{"compound": "BaTe₄Th", "space_group": "No. 12", "system": "(110) face, 17.1-Å-thick slab", "method": "DFT (PBEsol)", "density of states within about 0.2 eV of the Fermi energy [states/eV per atom]": 0.292}
{"compound": "6R-tantalum(IV) selenide", "system": "2D sheet, 3-layer", "method": "DFT (PBE)", "density of states within about 0.2 eV of the Fermi energy [states/eV per atom]": 0.600}
{"compound": "InSn", "system": "(010) surface slab, roughly 10 Å in thickness, a {110} face of the cubic parent, outermost indium substituted with thallium", "method": "DFT (PBE)", "remark": "doubtful", "density of states within about 0.2 eV of the Fermi energy [states/eV per atom]": 0.541}
{"compound": "Na3Pb2", "space_group": "C2/m", "system": "(110) surface, 15.2 Å film", "method": "DFT-LDA", "remark": "doubtful", "density of states within about 0.2 eV of the Fermi energy [states/eV per atom]": 0.494}
{"compound": "LaMn2Ge2", "space_group": "I4/mmm", "system": "(101) surface, 11.4 Å film", "method": "DFT (PBEsol)", "density of states within about 0.2 eV of the Fermi energy [states/eV per atom]": 0.805, "spin polarization P close to the Fermi level [%]": -23.26, "maximum local spin moment [μ_B]": 3.214}
{"compound": "MoW₂", "space_group": "No. 69", "system": "(001) face, 20.2-Å-thick slab", "method": "DFT (PBEsol)", "density of states within about 0.2 eV of the Fermi energy [states/eV per atom]": 0.621}
{"compound": "orthorhombic copper diselenide", "system": "(100) face, 7.5-Å-thick slab", "method": "DFT (PBE)", "density of states within about 0.2 eV of the Fermi energy [states/eV per atom]": 0.597}
{"compound": "manganese selenophosphate", "space_group": "No. 12", "system": "2D sheet, number of layers: 1", "method": "rev-vdW-DF2", "density of states within about 0.2 eV of the Fermi energy [states/eV per atom]": 0.408, "spin polarization P close to the Fermi level [%]": 47.41, "maximum local spin moment [μ_B]": 4.040}